Simulation summary

Formula; Symmetry; Case; Functional; Remark; Calculated band gap [eV]
C4H12Br4FeAs; F-43m; -; GW (G0W0@HSE06); -; 5.39
C₆H₈N₂; P2₁/c; -; DD-r2SCANH; -; 6.00
CrSn₂Te₂F₂; P4̄m2; +3% (001) biaxial strain; HSE06 hybrid DFT; not the ground state; 0.00
SnRu₆Cr; P4/mmm; -; GGA-PBEsol; -; 0.00
BiCoTi; F4̄3m; -; GW (G0W0@PBE); -; 1.27
InB₃N₃P; Amm2; at 4 gigapascals; vdW-DF3-opt2; -; 0.00
Sn₂Ge₅Se₇; R3̄m; -3% (0001) biaxial strain; r2SCAN meta-GGA; -; 0.00
Mo₅Ti; P3̄m1; -; HSE06 hybrid DFT; -; 0.00